Calculated properties

Task: estimate the HSE06 result for triclinic TaTi5C5 in P-1.
Answer: DOS near EF (about ±0.4 eV) 0.276 states/eV per atom

Q: What does TPSS give for an Al-for-Sn substitution in tetragonal SnMg7 in I4/mmm (1 in every 9 substituted)?
A: The DOS near EF (about ±0.4 eV) is 0.394 states/eV per atom.

Q: What does r2SCAN give for monoclinic Al2CaO4(0 1 0) surface in P21/m (5.7 Å thin film)?
A: The surface energy γ is 1.1 J m⁻².

Q: What does HSE06 give for a (010) film of Zr2ZnAl (about 8 Å thick (on the ordered crystal's own axes), with Ga for the outermost Al)?
A: The calculated energy gap is 0.0 eV.